Calculated properties

cleavage of SiH2Cl2* into SiHCl2* and H* on the (100) face of Co/Si-terminated CoSi predosed with 1.3 iPr-amd per square nanometre, 1.56 nm² cell, iPr-amd: N,N'-diisopropylacetamidinate by rev-vdW-DF2 (remark: this method missed its lab check on clean surfaces' barriers; it may split as it lands) -> forward activation barrier from the adsorbed reactant 0.26 eV
the reaction Mo(CO)6* → Mo(CO)5* + CO* on Mo(321) precovered with 10.8 H per nm², 1.67 nm² cell by r2SCAN+rVV10//rev-vdW-DF2 (remark: the same calculation in rev-vdW-DF2 missed its lab check on clean surfaces' barriers; it may split as it lands; the saddle has no imaginary mode on a rigid slab) -> forward activation barrier from the adsorbed reactant 0.04 eV
the reaction Co(Me-amd)2* → Co(CH3NC(CH2)NCH3)(Me-amd)* + H* on Si-terminated CoSi2(111) precovered with 5.4 CH3 per nm², 1.49 nm² cell, Me-amd: N,N'-dimethylacetamidinate by r2SCAN+rVV10//rev-vdW-DF2 (remark: the same calculation in rev-vdW-DF2 missed its lab check on clean surfaces' barriers; the surface itself rearranges; an adsorbed state may be short-lived; may be bound too weakly, as this method favours another spin) -> forward activation barrier from the adsorbed reactant 1.67 eV
decomposition of surface-bound CH2C(O)CHCO to surface-bound CHC(O)CHCO and hydrogen adatom on Rh(100) by optB88-vdW//rev-vdW-DF2 (remark: the same calculation in rev-vdW-DF2 missed its lab check) -> forward activation barrier from the adsorbed reactant 1.05 eV
dissociation of adsorbed Si3H8 into adsorbed SiH3SiH2SiH2 and H on the O-covered, Si-terminated Mo3Si(110) surface (17.0 O nm⁻²), slab cell with a surface area of 1.35 nm² by optB88-vdW//rev-vdW-DF2 (remark: the same calculation in rev-vdW-DF2 missed its lab check on clean surfaces' barriers; the surface itself rearranges; the layer rearranges into a lower form than its reference; an adsorbed state may be short-lived; it may split as it lands; the layer has a lower arrangement that the search missed; counts from the reactant's rearranged layer; the top may be too high, as its layer is in a higher form than the reactant's; the search may have missed a lower arrangement of the layer; may include a further rebuilding of the surface; a lower path, on which other bonds change too, may exist) -> forward activation barrier from the adsorbed reactant 1.23 eV
the reaction Ru(acac)2(CO)2* → Ru(acac)2(CO)* + CO* on Ru(0001) precovered with 5.0 CH3 per nm², 1.59 nm² cell, acac: acetylacetonate by optB88-vdW//rev-vdW-DF2 (remark: the same calculation in rev-vdW-DF2 missed its lab check on clean surfaces' barriers) -> forward activation barrier from the adsorbed reactant 0.24 eV, transition-state energy relative to that on the clean surface, both referenced to the gas phase 1.05 eV
reaction IrCp(CO)* → Ir(CO)* + (Cp)* on Ir(100) by rev-vdW-DF2 (remark: this method missed its lab check; an adsorbate's ring lies on the surface, and has nearly left its metal) -> forward activation barrier from the adsorbed reactant 0.96 eV
the reaction CH3O* → CH3* + O* on Al-terminated D023-ZrAl3(110) by RPBE//rev-vdW-DF2 -> forward activation barrier from the adsorbed reactant 1.46 eV